Simulation summary

a TiN(001)/a-Ta2O5/TiN(001) stack with 5.2 × 10¹⁴ cm⁻² of additional O (interface no. 1) was studied in HSE06 (remark: one small model of the interface; this method failed its lab check on electron barriers), where its hole barrier from the Fermi level to the oxide's VBM equals 3.43 eV.
a symmetric W(110)/a-HfO2/W(110) capacitor structure (interface no. 1) was studied in r2SCAN (remark: one small model of the interface; the same calculation in HSE06 failed its lab check on electron barriers), where its hole barrier from the Fermi level to the oxide's VBM equals 3.22 eV.
a stack of monoclinic HfO2(001) between TaC(001) electrodes (interface 1) was studied in HSE06 (remark: one small model of the interface; this method failed its lab check on electron barriers), where its hole barrier from the Fermi level to the oxide's VBM equals 4.82 eV.
Within LAK, a stack of amorphous HfO2 between TiN(111) electrodes with 5.2 more O per nm² (interface 2) (remark: one small model of the interface; the same calculation in HSE06 failed its lab check on electron barriers) is found to have a hole barrier from the Fermi level to the oxide's VBM of 3.94 eV.
Within LAK, a symmetric W(110)/a-Al2O3/W(110) capacitor structure (interface no. 2) (remark: one small model of the interface; the same calculation in HSE06 failed its lab check on electron barriers) is found to have a hole barrier from the Fermi level to the oxide's VBM of 3.31 eV.
Within r2SCAN, a stack of orthorhombic Hf0.5Zr0.5O2 between TiN(111) electrodes (interface no. 2) (remark: one small model of the interface; the same calculation in HSE06 failed its lab check on electron barriers) is found to have a hole barrier from the Fermi level to the oxide's VBM of 3.90 eV.
a TaN(001)/a-SiO2/TaN(001) stack with 4.0 × 10¹⁴ cm⁻² of additional O (interface no. 2) was studied in LAK (remark: one small model of the interface; the same calculation in HSE06 failed its lab check on electron barriers), where its hole barrier from the Fermi level to the oxide's VBM equals 3.54 eV.